Simulation summary

We ran r2SCAN+rVV10 on Cs2AgBiBr6 [Fm-3m, No. 225] and found that its calculated energy band gap is 1.60 eV. When Cs2AgBiBr6 (Fm-3m) is measured, the band gap is 1.95 eV (double perovskite).